DFT results

crystal, system, functional, remark, result
dissociation of adsorbed CH3CH2CH2 into adsorbed CH3CHCH2 and H on Mo/N-terminated β-Mo2N(001), -, RPBE//rev-vdW-DF2, not checked against measurements, reaction energy at infinite separation of the adsorbed species 0.21 eV
amorphous TiO2 with 4.1 OH per 100 Å² of surface, "reaction O-[C5H13O2Si]* + MoO2Cl2 → O-MoOCl2(O[C5H13O2Si])* at a full inhibitor layer of trimethoxy(propyl)silane (bound by Si(nPr)(OMe)3 + H* → SiC5H13O2* + CH4O; 2.0 per nm²), slab cell with a surface area of 1.46 nm²", optB88-vdW//r2SCAN+rVV10, not checked against measurements; one patch of a glass that a learned potential made, E(adsorbed products) − E(separated reactants) -0.60 eV